DFT results

Q: What does HSE give for a S atom occupying a P lattice site (SP) (site 2 of 2) in In8N3P2As3 [Pm] (1 out of 4) (remark: doubtful: it includes the strain energy of another functional's geometry)?
A: The substitution energy is -1.13 eV.

Task: estimate the r²SCAN result for a neutral missing Pt atom (VPt) in BaPtZn [P6_3/mmc] (cell size N_atoms = 36).
Answer: density of states within about 0.4 eV of the Fermi level 0.442 states/eV per atom